Task: estimate the DFT-PBEsol result for Pb at the Σ5 (210)[001] symmetric tilt grain boundary in fcc Al (one solute atom per 0.89 nm²) (remark: only its sign in r2SCAN was checked against measurements).
Answer: Rice-Wang change in cleavage work per impurity atom (negative when embrittling), impurity at its minimum-energy site on either cleaved surface -0.91 eV

Q: What does DFT-PBEsol give for Cl replacing Al at the coincidence interface between Al3Sc(111) and Ru(0001) (one solute atom per 0.87 nm², with Ru strained 2.7% and 2.7% to fit a 3:13 surface-cell match at 16.1° rotation) (remark: the same calculation in r2SCAN missed its lab check; an idealized interface, with no sites tried inside the Ru; the two sides sheared, so it depends on the coverage; the conductor would break within itself first)?
A: The Rice-Wang strengthening energy per solute atom (positive = strengthening, negative = embrittling), solute remaining on the Al3Sc surface is -1.92 eV.

Q: What does DFT-PBEsol give for Th at the coincidence boundary between Ir (111) and Ti (0001) (one solute atom per 1.02 nm², with Ti strained 2.7% and 2.7% to fit a 16:13 surface-cell match at 13.9° rotation) (remark: the same calculation in r2SCAN missed its lab check; an idealized interface, with no sites tried inside the Ti; the interface's composition is only metastable; a lower structure may exist; the conductor would break within itself first)?
A: The Rice-Wang change in work of separation per solute atom, solute on the Ir fracture surface (negative if embrittling) is -3.35 eV.

Q: What does RPBE give for sigma-5 (310)[001] symmetric tilt grain boundary in fcc Au with Bi impurity (area per solute atom of 0.54 nm²) (remark: only its sign in r2SCAN was checked against measurements)?
A: The Rice-Wang change in cleavage work per impurity atom (negative when embrittling), impurity at its minimum-energy site on either cleaved surface is -0.43 eV.

Task: estimate the DFT-r2SCAN result for Zn at the Σ11 (113)[1-10] symmetric tilt grain boundary in fcc Cu (one solute atom per 0.85 nm²) (remark: only its sign was checked against measurements).
Answer: Rice-Wang change in cleavage work per impurity atom (negative when embrittling), impurity at its minimum-energy site on either cleaved surface -0.24 eV and change in ideal work of separation per area, solute in its most stable free-surface site on either side -0.05 J/m^2

Q: What does RPBE give for Co substituting for Al at the Σ5 (310)[001] symmetric tilt grain boundary in CsCl-type RuAl (one solute atom per 0.84 nm²) (remark: not checked against measurements; the host has moments that may be an artifact)?
A: The Rice-Wang change in cleavage work per impurity atom (negative when embrittling), impurity at its minimum-energy site on either cleaved surface is 0.28 eV.

Task: estimate the r2SCAN+rVV10 result for interstitial H at the coincidence interface of tetragonal MoSi2(110) with two sheets of graphene (solute density one per 0.71 nm², 4:13 coincidence cell, 13.9° rotation, graphene strained by 2.1% and 1.8%) (remark: the same calculation in r2SCAN missed its lab check; an idealized interface, with no sites tried inside the graphene).
Answer: Rice-Wang strengthening energy per solute atom (positive = strengthening, negative = embrittling), solute remaining on the MoSi2 surface -0.27 eV and change in work of separation per unit area, solute on the MoSi2 fracture surface -0.06 J/m^2

Task: estimate the DFT-PBEsol result for interstitial N at the MoSi2(110)/TaN(0001) coincidence interface (tetragonal MoSi2, Ta-terminated WC-type TaN) (areal solute density 1/0.71 nm⁻², commensurate 4:9 surface cells, θ = 0.1°, ε(TaN) = 2.8%, 2.5%) (remark: the same calculation in r2SCAN missed its lab check; an idealized interface, with no sites tried inside the TaN; the conductor would break within itself first).
Answer: Rice-Wang strengthening energy per solute atom (positive = strengthening, negative = embrittling), solute remaining on the MoSi2 surface -0.01 eV

Task: estimate the DFT-PBEsol result for P at the coincidence interface of Ru(0001) with Ta-terminated WC-type TaN(0001) (one solute atom per 1.01 nm², matched at 16:13 surface cells, rotated by 13.9°, TaN strained by 2.2% and 2.2%) (remark: the same calculation in r2SCAN missed its lab check; an idealized interface, with no sites tried inside the TaN; the conductor would break within itself first).
Answer: Rice-Wang strengthening energy per solute atom (positive = strengthening, negative = embrittling), solute remaining on the TaN surface -1.40 eV

Task: estimate the DFT-r2SCAN result for Al substituting for Si at the Σ5 (310)[001] symmetric tilt grain boundary in fluorite CoSi2 (one solute atom per 0.89 nm²) (remark: not checked against measurements; the fracture surfaces are metastable; a lower, rearranged form isn't counted; the host has moments that may be an artifact).
Answer: Rice-Wang change in cleavage work per impurity atom (negative when embrittling), impurity at its minimum-energy site on either cleaved surface -0.04 eV, change in ideal work of separation per area, solute in its most stable free-surface site on either side -0.01 J/m^2 and FS segregation energy of the solute from a substitutional site in bulk CoSi2, minimum-energy site on either fracture surface (negative = bound) -0.66 eV

Task: estimate the DFT-PBEsol result for Nb at the (10-12)[1-210] symmetric tilt grain boundary in hcp Ru (one solute atom per 0.69 nm²) (remark: only its sign in r2SCAN was checked against measurements).
Answer: Rice-Wang change in cleavage work per impurity atom (negative when embrittling), impurity at its minimum-energy site on either cleaved surface 0.07 eV

Q: What does DFT-r2SCAN give for Mn-segregated Ru(0001)/3C-SiC(111) coincidence interface, Si-terminated (areal solute density 1/0.76 nm⁻², commensurate 4:3 surface cells, θ = 30°, ε(SiC) = 1.4%, 1.4%) (remark: this method missed its lab check; an idealized interface, with no sites tried inside the SiC; includes a transfer of charge that parted faces wouldn't have)?
A: The Rice-Wang strengthening energy per solute atom (positive = strengthening, negative = embrittling), solute remaining on the SiC surface is 0.42 eV and the change in work of separation per unit area, solute on the SiC fracture surface is 0.09 J/m^2.

Task: estimate the RPBE result for Al substituting for Si at the coincidence interface of C54 TiSi2(001) with Si-terminated 3C-SiC(111) (one solute per 0.59 nm² of interface, 3:7 surface-cell match, rotation angle 10.7°, SiC under 1.6% and 1% in-plane strain, a shortest, c longest) (remark: the same calculation in r2SCAN missed its lab check; an idealized interface, with no sites tried inside the SiC; includes a transfer of charge that parted faces wouldn't have).
Answer: Rice-Wang strengthening energy per solute atom (positive = strengthening, negative = embrittling), solute remaining on the SiC surface -0.42 eV

Task: estimate the DFT-PBEsol result for Cl replacing W at the (103)[010] STGB in C11b WSi2 (area per solute atom of 1.00 nm²) (remark: not checked against measurements; a lower, rearranged form isn't counted).
Answer: change in Griffith work of interfacial separation per solute atom (Rice-Wang, negative if embrittling), solute kept at the site where cleavage finds it -5.33 eV

Q: What does DFT-r2SCAN give for Al3Sc (L12, Cu3Au structure type), Σ5 (210)[001] symmetric tilt GB, Cu on Al site (area per solute atom of 1.12 nm²) (remark: not checked against measurements)?
A: The change in Griffith work of interfacial separation per solute atom (Rice-Wang, negative if embrittling), solute kept at the site where cleavage finds it is 0.83 eV, the ΔW_sep per unit area, no solute redistribution after cleavage is 0.12 J/m^2 and the FS segregation energy of the solute from a substitutional site in bulk Al3Sc, solute remaining at the site exposed by cleavage (negative = bound) is 0.20 eV.

Task: estimate the DFT-r2SCAN result for interfacial C in the Ir(111)/Si3N4(0001) coincidence interface (beta polymorph of Si3N4) (areal solute density 1/1.60 nm⁻², commensurate 25:3 surface cells, θ = 30°, ε(Si3N4) = 3.2%, 3.2%) (remark: this method missed its lab check; an idealized interface, with no sites tried inside the Si3N4).
Answer: Rice-Wang change in work of separation per solute atom, solute on the Ir fracture surface (negative if embrittling) 0.38 eV and W_sep(segregated) − W_sep(clean), solute on the Ir free surface 0.04 J/m^2

Task: estimate the RPBE+D4 result for C dopant at the coincidence-site-lattice interface between Rh(111) and two stacked graphene sheets (solute density one per 0.81 nm², 13:16 coincidence cell, 13.9° rotation, graphene strained by -1.6% and -1.6%) (remark: the same calculation in r2SCAN missed its lab check; an idealized interface, with no sites tried inside the graphene).
Answer: change in work of separation per solute atom (Rice-Wang model, solute left on the graphene surface, negative for embrittlement) 5.59 eV

Task: estimate the DFT-r2SCAN result for Cl at the Rh(111)/TiN(111) coincidence interface with Ti-terminated TiN (areal solute density 1/1.00 nm⁻², commensurate 16:13 surface cells, θ = 13.9°, ε(TiN) = -0.4%, -0.4%) (remark: this method missed its lab check; an idealized interface, with no sites tried inside the TiN; the conductor would break within itself first).
Answer: Rice-Wang strengthening energy per solute atom (positive = strengthening, negative = embrittling), solute remaining on the TiN surface -5.85 eV and change in work of separation per unit area, solute on the TiN fracture surface -0.94 J/m^2

Q: What does DFT-PBEsol give for interstitial B at the coincidence interface of Si-terminated CoSi2(111) with N-terminated WC-type TaN(0001) (one solute atom per 0.86 nm², matched at 7:12 surface cells, rotated by 10.9°, TaN strained by -2.2% and -2.2%) (remark: the same calculation in r2SCAN missed its lab check; an idealized interface, with no sites tried inside the TaN; a lower structure may exist; the clean interface may be only metastable; the conductor would break within itself first; the fracture surfaces are metastable)?
A: The Rice-Wang strengthening energy per solute atom (positive = strengthening, negative = embrittling), solute remaining on the TaN surface is -1.48 eV.

Task: estimate the DFT-PBEsol result for Co at the Mo(001)/TiN(001) coincidence interface (areal solute density 1/0.79 nm⁻², commensurate 8:9 surface cells, θ = 45°, ε(TiN) = -0.7%, -0.7%) (remark: the same calculation in r2SCAN missed its lab check; an idealized interface, with no sites tried inside the TiN).
Answer: Rice-Wang change in work of separation per solute atom, solute on the Mo fracture surface (negative if embrittling) 1.32 eV

Q: What does DFT-PBEsol give for substitutional Ag on Ti sites at the (011) twin boundary of C54-TiSi2 (A = 1.13 nm² per solute, unit cell set with c > b > a) (remark: not checked against measurements; the fracture surfaces are metastable)?
A: The change in Griffith work of interfacial separation per solute atom (Rice-Wang, negative if embrittling), solute kept at the site where cleavage finds it is -1.82 eV.

Task: estimate the DFT-r2SCAN result for interstitial H at the metastable form of the coincidence interface of NiAl(110) with N-terminated wurtzite AlN(000-1) (areal solute density 1/0.93 nm⁻², commensurate 8:11 surface cells, θ = 12.4°, ε(AlN) = 3.7%, -2.7%) (remark: this method missed its lab check; an idealized interface, with no sites tried inside the AlN; the clean interface may be only metastable; the conductor would break within itself first; the fracture surfaces are metastable).
Answer: Rice-Wang strengthening energy per solute atom (positive = strengthening, negative = embrittling), solute remaining on the NiAl surface -0.71 eV and change in work of separation per unit area, solute on the NiAl fracture surface -0.12 J/m^2

Task: estimate the RPBE result for interstitial oxygen at the coincidence boundary between CoAl(110) and the Si-terminated (111) surface of 3C-SiC (areal solute density 1/0.90 nm⁻², commensurate 8:11 surface cells, θ = 12.4°, ε(SiC) = 3.1%, -3.3%) (remark: the same calculation in r2SCAN missed its lab check; an idealized interface, with no sites tried inside the SiC; the host has moments that may be an artifact; the interface was relaxed in a higher electronic state; includes a transfer of charge that parted faces wouldn't have).
Answer: Rice-Wang strengthening energy per solute atom (positive = strengthening, negative = embrittling), solute remaining on the SiC surface -0.78 eV

Q: What does RPBE give for F at the coincidence interface of Rh(111) with Ti(0001) (one solute atom per 1.00 nm², matched at 16:13 surface cells, rotated by 13.9°, Ti strained by 1.6% and 1.6%) (remark: the same calculation in r2SCAN missed its lab check; an idealized interface, with no sites tried inside the Ti; a lower structure may exist; the conductor would break within itself first)?
A: The Rice-Wang change in work of separation per solute atom, solute on the Rh fracture surface (negative if embrittling) is 0.53 eV.

Task: estimate the RPBE result for Ru substituting for Al at the Σ3 (112)[1-10] symmetric tilt grain boundary in CsCl-type IrAl (one solute atom per 0.88 nm²) (remark: not checked against measurements).
Answer: Rice-Wang change in cleavage work per impurity atom (negative when embrittling), impurity at its minimum-energy site on either cleaved surface 0.22 eV

Q: What does DFT-r2SCAN give for C at the Cu(111)/TiN(111) coincidence interface with N-terminated TiN (areal solute density 1/0.66 nm⁻², commensurate 4:3 surface cells, θ = 30°, ε(TiN) = -2.4%, -2.4%) (remark: this method missed its lab check; an idealized interface, with no sites tried inside the TiN)?
A: The Rice-Wang strengthening energy per solute atom (positive = strengthening, negative = embrittling), solute remaining on the TiN surface is -1.91 eV and the change in work of separation per unit area, solute on the TiN fracture surface is -0.46 J/m^2.

Task: estimate the RPBE result for Zn at the Σ3 (110) twist grain boundary in bcc Mo (one solute atom per 0.84 nm²) (remark: only its sign in r2SCAN was checked against measurements).
Answer: Rice-Wang change in cleavage work per impurity atom (negative when embrittling), impurity at its minimum-energy site on either cleaved surface -0.92 eV

Task: estimate the RPBE+D4 result for S substituting for Si at the coincidence interface of Si-terminated CoSi2(111) with two sheets of graphene (solute density one per 1.10 nm², 3:7 coincidence cell, 10.9° rotation, graphene strained by 0.1% and 0.1%) (remark: the same calculation in r2SCAN missed its lab check; an idealized interface, with no sites tried inside the graphene).
Answer: Rice-Wang strengthening energy per solute atom (positive = strengthening, negative = embrittling), solute remaining on the CoSi2 surface 0.00 eV

Task: estimate the DFT-r2SCAN result for fcc Rh Σ3(112)[1-10] symmetrical tilt grain boundary with Mg solute (area per solute atom of 0.71 nm²) (remark: only its sign was checked against measurements).
Answer: change in Griffith work of interfacial separation per solute atom (Rice-Wang, negative if embrittling), solute kept at the site where cleavage finds it -0.23 eV and ΔW_sep per unit area, no solute redistribution after cleavage -0.05 J/m^2

Q: What does DFT-PBEsol give for Ni-site Ti at the [1-10] symmetric tilt Σ3 (111) grain boundary in CsCl-type NiAl (area per solute atom of 0.57 nm²) (remark: not checked against measurements)?
A: The Rice-Wang change in cleavage work per impurity atom (negative when embrittling), impurity at its minimum-energy site on either cleaved surface is -0.66 eV.

Q: What does DFT-r2SCAN give for Bi at the Cu(111)/α-Al2O3(0001) coincidence interface with Al-terminated α-Al2O3 (areal solute density 1/0.72 nm⁻², commensurate 13:4 surface cells, θ = 13.9°, ε(Al2O3) = -4.2%, -4.2%) (remark: this method missed its lab check; an idealized interface, with no sites tried inside the Al2O3; the cell's two interfaces act on each other across the thin layer; the fracture surfaces are metastable)?
A: The Rice-Wang change in work of separation per solute atom, solute on the Cu fracture surface (negative if embrittling) is -2.02 eV and the W_sep(segregated) − W_sep(clean), solute on the Cu free surface is -0.45 J/m^2.

Q: What does DFT-PBEsol give for Cl replacing Al at the coincidence interface between Al3Sc(111) and Ti(0001) (one solute atom per 0.87 nm², with Ti strained -1.6% and -1.6% to fit a 1:4 surface-cell match at 0° rotation) (remark: the same calculation in r2SCAN missed its lab check; an idealized interface, with no sites tried inside the Ti; the conductor would break within itself first)?
A: The Rice-Wang change in work of separation per solute atom, solute on the Ti fracture surface (negative if embrittling) is -2.39 eV.